Calculated properties

1. amorphous InGaZnO4 of low density (5.24 g/cm³), O atom (bonded to 1 In, 1 Ga and 1 Zn; 3.90 Å from the defect) at interstitial H (charge -1; as a hydroxyl; nearest metals In at 2.5 Å, In at 2.7 Å, Zn at 2.8 Å, In at 2.8 Å and In at 3.1 Å): HSE06 on r²SCAN geometries (remark: such values missed their lab check; a learned potential made the glass; metals trap two of the electrons, and in HSE06 such forms are almost never as stable as charge +1; includes a lasting rearrangement of the glass; the sign means little, as η is near 1) nuclear quadrupole coupling constant C_Q of ¹⁷O 5.53 MHz